First-principles data

Within HSE06-D3//r²SCAN+rVV10, SiMe3(OEt) adsorbed on amorphous SiO2 with 4.1 F per nm² (coverage 0.69 per nm², intact) (remark: not checked against measurements; one small patch, and a learned potential made the glass; the surface is metastable, as it has a lower form) is found to have an adsorption energy E_ads (negative = exothermic) of -0.73 eV.